Computed values

When the removal of one surface atom as SiHCl2(g) on Si(110) with a full top-site H termination (one H per top Si atom) after adsorbing 4.8 HCl per nm² (lateral cell area of 1.25 nm²) is calculated with rev-vdW-DF2//r2SCAN+rVV10 (remark: not checked against measurements; a rebuilt layer, which a real surface needn't reach; an upper bound), the removal energy at the easiest site found, with any ligands taken from the surface is 2.89 eV.